Within r2SCAN+rVV10, Mo₂N(101) [I4₁/amd]/DyNiSb(110) [F-43m] is found to have a closest atomic contact across the interface of 2.41 angstrom and an interfacial dipole shift of 0.0130 eV.
Within r2SCAN+rVV10, NbAs(001) [I4₁md]/TaAs(001) [I4₁md], lattice match 3 is found to have a closest atomic contact across the interface of 2.57 angstrom and a Φ(film) − Φ(substrate) of 0.0822 eV.
Within r2SCAN+rVV10, NbB(010) [Cmcm]/InP(110) [F-43m] is found to have a closest atomic contact across the interface of 2.05 angstrom and an interfacial dipole shift of -0.867 eV.
Within r2SCAN+rVV10, Cd(0001) [P6₃/mmc]/Y₂O₃(110) [Ia-3] is found to have a closest atomic contact across the interface of 2.30 angstrom and an interfacial dipole shift of 1.62 eV.